Calculated properties

With r²SCAN, we obtain for an In atom (bonded to 6 O; 3.51 Å from the defect) at an O vacancy (charge +2; the missing O was bonded to 1 In, 1 Ga and 2 Zn; nearest metals Zn at 2.2 Å, In at 2.5 Å, Ga at 2.7 Å, Zn at 3.0 Å and In at 3.5 Å) in amorphous InGaZnO$_{4}$ cooled from the melt at 3 K/ps (remark: such values missed their lab check, which had only other elements; a learned potential made the glass; includes a lasting rearrangement of the glass) a quadrupole coupling C_Q of ¹¹⁵In of 94 MHz and a field-gradient asymmetry η of 0.89.